We ran HSE on ZnAs₂ in #14 and found that its calculated electronic band gap is 0.90 eV. Measurements on it find a band gap of 0.92 eV. When LaLuAg2Te4 in Cmm2 is calculated with HSE, the calculated direct gap E_g^dir is 1.29 eV. When delafossite ScAgO₂ is calculated with r²SCAN, the density ρ is 5.57 g/cc, the energy above the convex hull of competing phases is -32 meV per atom and the crystal binding energy relative to isolated atoms is 5.64 eV/atom. When TaLa₂NaO₆ in #14 (window: 120 400) is calculated with GGA-PBEsol, the Raman shift of the strongest line from 120 to 400 cm⁻¹ is 181 cm⁻¹, the Raman scattering efficiency of the strongest peak in the 120–400 cm⁻¹ range is 73.7 10⁻⁹ per cm and steradian, the total Raman dS/dΩ (non-LO modes, 120–400 cm⁻¹) is 293.5 10⁻⁹ per cm and steradian, the area of the dominant Raman band in the 120–400 cm⁻¹ window normalised to the whole-spectrum area is 9 % and the ω_max(Γ) without LO-TO splitting is 724 cm⁻¹. When K₄O₃ in #140 is calculated with r²SCAN, the volume per atom is 20.2 Å3/atom. When Tl₂SiSe₃ in #2 is calculated with HSE, the calculated direct gap E_g^dir is 2.20 eV. When Sc₄TbS₅ in #194 is calculated with r2SCAN with the coupling to phonons, the electronic heat capacity coefficient γ_el (r2SCAN functional) is 14.57 mJ/(mol K²). When RhYP in #187 is calculated with GGA-PBEsol, the calculated electronic band gap is 0.00 eV. We ran r²SCAN on MoHgO₄ in #15 and found that its density ρ is 7.24 g/cc, its energy above the convex hull of competing phases is -63 meV per atom and its crystal binding energy relative to isolated atoms is 4.49 eV/atom. We ran GGA-PBEsol on MgScLa₂ in #225 and found that its logarithmic average phonon frequency ω_log is 7.4 meV, its clean-limit London penetration depth is 74 nm, its clean-limit coherence length is 101 nm, its superconducting gap variation over the Fermi surface is 36 % and its twice the first moment of the Eliashberg function α²F(ω) is 76 meV². We ran r²SCAN on Be₄MgS₅ in #5 and found that its magnetic moment per atom is 0.00 μB/atom. When sulvanite-type TaCu₃Te₄ is calculated with r2SCAN+rVV10, the magnetic moment per atom is 0.00 μB/atom. We ran GGA-PBEsol on Cs3Cd2I2Br5 in I4/mmm and found that its density ρ is 4.75 g/cc. When MoNbKN₄ in #82 is calculated with r²SCAN, the density ρ is 3.31 g/cc and the crystal binding energy relative to isolated atoms is 5.26 eV/atom. When WSc₂O₆ in #150 is calculated with r²SCAN, the volume per atom is 11.7 Å3/atom. We ran r2SCAN, averaged at 300 K on Sc2Pt2SnTe in P-4m2 and found that its ⟨m_h*⟩ is 0.45 m_0.